Computed values

compound & space group & theory & remark & result \\
\hline
ordered In$_{0.25}$Al$_{0.75}$N & P3m1 & HSE06@PBE & - & theoretical smallest direct gap 2.463 eV \\
ReCoCuPb & F$\bar{4}$3m & DFT-PBE & - & mass density 13.98 g/cm^3; average distance from each atom to its closest neighbor 2.710 angstrom; lattice constant a 6.258 angstrom; mean bond length between the Re site and its 8 nearest neighbours 2.710 angstrom \\
LiMn$_2$S$_4$ & Fd$\bar{3}$m & DFT (LDA) & - & max. atomic spin moment m$_s$ 2.279 μ_B \\
ScGe$_2$SbTe$_5$ & P3m1 & r2SCAN+rVV10 & - & formation energy per atom -0.44 eV per atom \\
YPtSn & F$\bar{4}$3m & DFT-r2SCAN & - & mass density 9.227 g/cm^3; average distance from each atom to its closest neighbor 2.866 angstrom; lattice constant a 6.618 angstrom; mean bond length between the Y site and its 4 nearest neighbours 2.866 angstrom \\
SnMgO$_2$ & P4mm & DFT-PBEsol & doubtful: it includes the strain energy of another functional's geometry & formation energy per atom -1.80 eV per atom \\
ScTaH$_2$ & Pmmm & DFT-PBEsol & - & DOS near E$_F$ (about ±0.2 eV) 0.379 states/eV per atom \\
BiScSb$_2$Te$_6$ & R3m & r2SCAN+rVV10 & - & hole effective mass (harmonic mean over directions) 0.284 m_e \\